Calculated properties

Formula, System, Functional, Remark, Binding energy (positive if bound) relative to 2 separate atoms of interstitial H 5.4 Å into the amorphous Al2O3 (Fermi level at the VBM of orthorhombic Hf0.5Zr0.5O2) [eV]
O vacancy with 2 H atoms added near the interface between orthorhombic Hf₀.₅Zr₀.₅O₂(100) and amorphous Al₂O₃, 0.7 Å into the amorphous Al2O3 from interface 1, r²SCAN, one site in one model; a lower structure may be missing; the passivant doesn't stay bonded at the defect; not checked against measurements, -1.22